1. a free-standing (001) film of 6 cation layers cut from brookite (Pbca) TiO2, indexed on a 9.2 × 5.4 × 5.1 Å cell, with 1 NH3 taken up on each face per 50 Å² cell: r2SCAN+rVV10 (remark: not checked against measurements) change from the bulk in the spacing between cation layers 1 and 2 (counted from the surface, mean of both faces) -1.4 %, change from the bulk in the spacing between cation layers 2 and 3 (counted from the surface, mean of both faces) 1.4 %, change from the bulk in the spacing between cation layers 3 and 4 (counted from the surface, mean of both faces) -0.4 %
2. freestanding ZrO2 membrane with (001) faces and 6 cation layers, derived from the monoclinic P21/c polymorph, after adsorption of 1 HF per 27 Å² on each of the two surfaces: r2SCAN+rVV10 (remark: not checked against measurements) change from the bulk in the spacing between cation layers 1 and 2 (counted from the surface, mean of both faces) 1.1 %, change from the bulk in the spacing between cation layers 2 and 3 (counted from the surface, mean of both faces) 0.6 %, change from the bulk in the spacing between cation layers 3 and 4 (counted from the surface, mean of both faces) 0.7 %
3. rhombohedral HfO2 (111) slab model (space group R3, No. 146, 5 cation layers, no substrate), indexed on a 5.1 × 5.1 × 5.1 Å cell, with 2 H2O taken up on each face per 44 Å² cell, faces named by its polarization as cut: r2SCAN+rVV10 (remark: not checked against measurements; the film left that phase as it relaxed, and what it became depends on the search) change from the bulk in the spacing between cation layers 1 and 2 (counted from the polarization's positive face) 3.5 %, change from the bulk in the spacing between cation layers 2 and 3 (counted from the polarization's positive face) 3.2 %, change from the bulk in the spacing between cation layers 3 and 4 (counted from the polarization's positive face) 3.2 %, change from the bulk in the spacing between cation layers 4 and 5 (counted from the polarization's positive face) 3.5 %
4. a free-standing (010) film of 7 cation layers cut from monoclinic (P21/c) Hf0.5Zr0.5O2, Hf and Zr in alternate planes, bare: r2SCAN+rVV10 (remark: this method missed its lab check) change from the bulk in the spacing between cation layers 1 and 2 (counted from the surface, mean of both faces) -8.0 %, change from the bulk in the spacing between cation layers 2 and 3 (counted from the surface, mean of both faces) 1.5 %, change from the bulk in the spacing between cation layers 3 and 4 (counted from the surface, mean of both faces) -0.3 %
5. unsupported (001) thin film of β-phase (C2/m) Ga2O3 with a thickness of 6 cation layers, indexed on a 12.2 × 3.0 × 5.8 Å cell, 2×1 cell, with 1 × (O added as a peroxide) on each face per 37 Å² cell: r2SCAN+rVV10 (remark: not checked against measurements) change from the bulk in the spacing between cation layers 1 and 2 (counted from the surface, mean of both faces) 1.1 %, change from the bulk in the spacing between cation layers 2 and 3 (counted from the surface, mean of both faces) 0.0 %, change from the bulk in the spacing between cation layers 3 and 4 (counted from the surface, mean of both faces) -0.3 %
6. a free-standing (100) film of 5 cation layers cut from rutile (P42/mnm) SnO2, bare: r2SCAN+rVV10 (remark: this method missed its lab check) change from the bulk in the spacing between cation layers 1 and 2 (counted from the surface, mean of both faces) 1.1 %, change from the bulk in the spacing between cation layers 2 and 3 (counted from the surface, mean of both faces) 0.1 %
7. substrate-free film of 10 cation layers cut parallel to (11-20) from a wurtzite-type ZnO crystal (P63mc), without adsorbed species: r2SCAN+rVV10 (remark: this method missed its lab check) change from the bulk in the spacing between cation layers 1 and 2 (counted from the surface, mean of both faces) -17.2 %, change from the bulk in the spacing between cation layers 2 and 3 (counted from the surface, mean of both faces) 4.6 %, change from the bulk in the spacing between cation layers 3 and 4 (counted from the surface, mean of both faces) -1.9 %, change from the bulk in the spacing between cation layers 4 and 5 (counted from the surface, mean of both faces) 1.1 %, change from the bulk in the spacing between cation layers 5 and 6 (counted from the surface, mean of both faces) -0.8 %
8. free-standing (110) film of 10 cation layers cut from zinc blende (F-43m) AlN, hkl relative to a 4.4 Å × 4.4 Å × 4.4 Å cell, unpassivated: r2SCAN+rVV10 (remark: this method missed its lab check) change from the bulk in the spacing between cation layers 1 and 2 (counted from the surface, mean of both faces) -15.5 %, change from the bulk in the spacing between cation layers 2 and 3 (counted from the surface, mean of both faces) 3.9 %, change from the bulk in the spacing between cation layers 3 and 4 (counted from the surface, mean of both faces) -1.1 %, change from the bulk in the spacing between cation layers 4 and 5 (counted from the surface, mean of both faces) 0.4 %, change from the bulk in the spacing between cation layers 5 and 6 (counted from the surface, mean of both faces) -0.2 %